DFT results

Task: estimate the DFT-LDA result for the (010) surface of Ti2TaRu3 [Cmmm] (13.0 Å film) (remark: doubtful: it includes the strain energy of another functional's geometry).
Answer: surface energy 2.7 J/m²